Computed values

Compound, Functional, Remark, log10 k_des (s⁻¹) at 200 °C, log10 k_des (s⁻¹) at 300 °C, log10 k_des (s⁻¹) at 400 °C
CH₂CHCHCH₂ adsorbed on the Si-terminated C54 TiSi₂(111) surface, detailed balance with unit sticking on rev-vdW-DF2, this method missed its lab check on binding energies, 5.5, 7.7, 9.2
CH3I adsorbed on Ir(111), detailed balance with unit sticking on r2SCAN+rVV10//rev-vdW-DF2, the same calculation in rev-vdW-DF2 missed its lab check on binding energies, 2.6, 4.8, 6.3